First-principles data

crystal & symmetry & case & functional & remark & result \\
\hline
orthorhombic Al6Re & Cmcm & Va_{Al} center, the 8e Al site & PBEsol + defect scattering theory & not checked against measurements; only the initial slope, as a whole at.% may add far less; may not be converged with the cell's size & residual resistivity in the dilute limit (averaged over directions) 46.0 μΩ cm per at.% \\
cubic RuAl & Pm-3m & Mn_{Ru} center & PBEsol + defect scattering theory & not checked against measurements; the functionals differ widely & residual resistivity in the dilute limit 3.78 μΩ cm per at.% \\
hexagonal Ru & P63/mmc & Si_{Ru} center & PBEsol + defect scattering theory & - & residual resistivity in the dilute limit (averaged over directions) 7.59 μΩ cm per at.% \\
cubic W & Im-3m & F_{i} center & LAK + defect scattering theory & spin-orbit coupling would change it & residual resistivity in the dilute limit 10.3 μΩ cm per at.% \\
cubic RuSi & Pm-3m & oxygen displaced off-center from the ruthenium lattice site & PBEsol + defect scattering theory & not checked against measurements; may not be converged with the cell's size & residual resistivity in the dilute limit 11.0 μΩ cm per at.% \\
cubic Ta & Im-3m & Li_{Ta} center & PBEsol + defect scattering theory & - & residual resistivity in the dilute limit 4.39 μΩ cm per at.% \\
Ni2Si & Pnma & Ge on Ni's site, the 4c Ni site whose nearest neighbor is Si at 2.32 Å & LAK + defect scattering theory & not checked against measurements & residual resistivity in the dilute limit (averaged over directions) 21.2 μΩ cm per at.% \\
orthorhombic HfSi & Pnma & O_{i} center & r2SCAN + defect scattering theory & not checked against measurements; only the initial slope, as a whole at.% may add far less; spin-orbit coupling would change it & residual resistivity in the dilute limit (averaged over directions) 32.6 μΩ cm per at.%; residual resistivity in the dilute limit (along a) 34.0 μΩ cm per at.%; residual resistivity in the dilute limit (along b) 28.7 μΩ cm per at.%; residual resistivity in the dilute limit (along c) 35.1 μΩ cm per at.% \\
cubic Ni3Si & Pm-3m & C_{i} center & r2SCAN + defect scattering theory & not checked against measurements; may not be converged with the cell's size & residual resistivity in the dilute limit 37.5 μΩ cm per at.% \\
cubic OsSi & Pm-3m & Va_{Os} center & RPBE + defect scattering theory & not checked against measurements; may not be converged with the cell's size; spin-orbit coupling would change it & residual resistivity in the dilute limit 4.09 μΩ cm per at.% \\
RhAl & Pm-3m & interstitial Cl & LAK + defect scattering theory & not checked against measurements & residual resistivity in the dilute limit 24.0 μΩ cm per at.% \\
Zr4Al3 & P6/mmm & Al on Zr's site, the 2e Zr site & PBEsol + defect scattering theory & not checked against measurements & residual resistivity in the dilute limit (averaged over directions) 20.7 μΩ cm per at.% \\